{"compound": "CrTiO4", "space_group": "Pmn2_1, no. 31", "system": "(100) surface, 8.7 Å film", "method": "DFT-r2SCAN", "electron affinity [eV]": 5.82}
{"compound": "ordered In0.5Al0.5P0.5As0.5", "space_group": "R3m, no. 160", "system": "(11-20) surface, 4.1 Å film", "method": "DFT-PBEsol", "electron affinity [eV]": 3.70}
{"compound": "ordered SnS1.5Se0.5", "system": "neutral Se vacancy defect (VSe) in a sheet, 36-atom cell", "method": "r2SCAN+D3(BJ)-ATM", "electron affinity [eV]": 5.12}
{"compound": "ordered CdS0.5Se0.5", "space_group": "P4/mmm, no. 123", "system": "(110) surface, 11.1 Å film", "method": "r2SCAN+rVV10", "electron affinity [eV]": 4.89}